Task: estimate the PBE result for a neutral Zn vacancy in Cd2ZnS3 [Imm2] (30-atom cell, from the pure elements).
Answer: E_form 4.20 eV

Task: estimate the vdW-DF-cx result for the neutral O self-interstitial in In2CO [R3m] (pure-element reservoirs, 28-atom supercell) (remark: doubtful: it includes the strain energy of another functional's geometry).
Answer: E_form -1.43 eV